Computed values

HSE06 gives Al6 Au1 Cu1 La6 Si4 (P-62m) (remark: doubtful: it includes the strain energy of another functional's geometry) an alloy formation enthalpy from the P-62m parent compounds La₃CuAl₃Si₂ and La₃AuAl₃Si₂ of -1.361 meV per atom.